Computed values

At the MS2 level, trigonal calcium mercury zinc oxide (Ca2HgZn3O6) (P3m1, #156) (remark: doubtful: it includes the strain energy of another functional's geometry) shows an energy of formation of -1.65 eV/atom.

According to AM05, IrSiSe (P21/c) has an energy of formation of -0.60 eV/atom.

According to r²SCAN, rhombohedral BeZn3STe3 (R3m, #160) has an energy of formation of -0.59 eV/atom.

At the PBEsol level, tetragonal intermetallic BaPtAl6 (P4/mmm, #123) shows an energy of formation of -0.49 eV/atom.

According to LDA, rhombohedral magnesium titanium carbide (MgTi2C) (R3m, #160) has an energy of formation of -0.53 eV/atom.

At the PET-MAD-S 1.6 (machine-learned potential) level, monoclinic Cs2Pb2BrCl5 (Cm, #8) shows an energy of formation of -1.76 eV/atom.

At the PET-OMat-S (machine-learned potential) level, tetragonal Be2SnGeAs4 (I-4, #82) shows an energy of formation of -0.17 eV/atom.

According to MACE-MPA-0 (machine-learned potential), PdCuGa2 (P4/mmm) has an energy of formation of -0.28 eV/atom.